Simulation summary

| Crystal | Space group | Method | Result | experimental value |
|---|---|---|---|---|
| CaZnSn₂As₄ | I-4, #82 | r²SCAN+rVV10 | density 4.72 g/cm³; E_hull (compound itself excluded from the hull) 142 meV/atom; cohesive energy per atom 3.23 eV per atom | - |
| YbNi₄P₂ | P4₂/mnm, #136 | r²SCAN | density 8.89 g/cm³; E_hull (compound itself excluded from the hull) 0 meV/atom; cohesive energy per atom 4.73 eV per atom | - |
| Ho3IrB7 | Cmcm | r²SCAN | density 10.00 g/cm³; E_hull (compound itself excluded from the hull) 35 meV/atom; Fermi-level density of states 0.20 per eV per atom | - |
| LaMoO₄ | I4₁/a, #88 | r²SCAN | density 5.81 g/cm³; E_hull (compound itself excluded from the hull) 41 meV/atom; cohesive energy per atom 6.36 eV per atom | - |
| ordered MoAs₁.₅P₀.₅ | Cm, #8 | GGA-PBEsol | density 7.78 g/cm³; E_hull (compound itself excluded from the hull) 22 meV/atom; Fermi-level density of states 0.28 per eV per atom | - |
| Cr3Si-type Mo₃Pt | - | r²SCAN | density 12.95 g/cm³; E_hull (compound itself excluded from the hull) 70 meV/atom; cohesive energy per atom 5.75 eV per atom; Fermi-level density of states 0.94 per eV per atom | - |
| orthorhombic LaTaO₄ | - | r²SCAN | density 7.76 g/cm³; E_hull (compound itself excluded from the hull) 6 meV/atom; cohesive energy per atom 7.37 eV per atom | - |
| half-Heusler CaAuBi | - | r²SCAN | density 9.00 g/cm³; E_hull (compound itself excluded from the hull) -101 meV/atom; cohesive energy per atom 3.40 eV per atom; Fermi-level density of states 0.09 per eV per atom | - |
| Li2PdAl | F-43m | r²SCAN | density 4.38 g/cm³; E_hull (compound itself excluded from the hull) 11 meV/atom; cohesive energy per atom 3.23 eV per atom; Fermi-level density of states 0.35 per eV per atom | - |
| Dy2NiTcO6 | P21/c | r²SCAN+U | density 8.39 g/cm³; E_hull (compound itself excluded from the hull) -7 meV/atom | - |
| Zr₆MnTe₂ | P-62m, #189 | r²SCAN | density 7.32 g/cm³; E_hull (compound itself excluded from the hull) -10 meV/atom; cohesive energy per atom 5.20 eV per atom; Fermi-level density of states 0.59 per eV per atom | - |
| BaSrCoN2 | C2/m | r²SCAN | density 5.43 g/cm³; E_hull (compound itself excluded from the hull) 90 meV/atom; cohesive energy per atom 4.18 eV per atom | - |
| scheelite-type BaWO₄ | - | r²SCAN+U | density 6.33 g/cm³; E_hull (compound itself excluded from the hull) -86 meV/atom | density = 6.35 g/cm³ (tetragonal) |
| chalcopyrite CuInSe₂ | - | r²SCAN | density 5.68 g/cm³; E_hull (compound itself excluded from the hull) -35 meV/atom; cohesive energy per atom 3.40 eV per atom | density = 5.89 g/cm³ (chalcopyrite), cohesive energy = 3.239 eV per atom (heat of atomization) |
| Ni3Mo2O8(TeO3) | C2/m | r²SCAN | density 5.47 g/cm³; E_hull (compound itself excluded from the hull) -6 meV/atom; cohesive energy per atom 5.09 eV per atom | - |
| SmPdGa | Pnma, #62 | r²SCAN | density 8.90 g/cm³; E_hull (compound itself excluded from the hull) -32 meV/atom; Fermi-level density of states 0.56 per eV per atom | - |
| Sr₃Pd₂Sn₇ | Cmmm, #65 | r²SCAN | density 6.68 g/cm³; E_hull (compound itself excluded from the hull) 34 meV/atom; cohesive energy per atom 3.64 eV per atom; Fermi-level density of states 0.45 per eV per atom | - |
| Cu₃ZnV₄O₁₄ | P1, #1 | r²SCAN+U | density 3.88 g/cm³; E_hull (compound itself excluded from the hull) 2 meV/atom | - |
| BaAl2O4 | P63 | r²SCAN | density 4.07 g/cm³; E_hull (compound itself excluded from the hull) -22 meV/atom; cohesive energy per atom 6.27 eV per atom | - |
| Ga₄GeBi₂Te | I-42m, #121 | r²SCAN+rVV10 | density 6.47 g/cm³; E_hull (compound itself excluded from the hull) 22 meV/atom; cohesive energy per atom 3.06 eV per atom; Fermi-level density of states 0.00 per eV per atom | - |
| Ca₂RuIrO₆ | P2₁/c, #14 | r²SCAN | density 6.86 g/cm³; E_hull (compound itself excluded from the hull) 12 meV/atom; cohesive energy per atom 5.43 eV per atom; Fermi-level density of states 0.05 per eV per atom | - |
| MnAu₈ | I4/mmm, #139 | r²SCAN+rVV10 | density 17.67 g/cm³; E_hull (compound itself excluded from the hull) 12 meV/atom; cohesive energy per atom 3.87 eV per atom; Fermi-level density of states 0.36 per eV per atom | - |
| Pr₅Si₄ | P4₁2₁2, #92 | GGA-PBEsol | density 5.82 g/cm³; E_hull (compound itself excluded from the hull) 14 meV/atom; Fermi-level density of states 0.96 per eV per atom | density = 5.829 g/cm³ (X-ray) |
| β-NdIr₂Si₂ | - | r²SCAN | density 11.32 g/cm³; E_hull (compound itself excluded from the hull) 26 meV/atom; Fermi-level density of states 0.48 per eV per atom | - |